Computed values

Compound & Symmetry & System & Theory & Specific surface energy [J/m2] \\
\hline
PdAuZn2 & P4/mmm & (001) surface, ending in half a plane of Au over Zn & r²SCAN & 1.2 \\
Zr8ON2 & C2/m, #12 & (110) surface, terminated by a half layer of O over Zr & r²SCAN & 2.0 \\
NiB (nickel monoboride) & Cmcm, #63 & (110) surface, terminated by Ni over B & r²SCAN & 2.0 \\
C14 Laves phase TiFe2 & - & (10-10) surface, terminated by Ti2Fe over 2 Fe & r²SCAN & 2.5 \\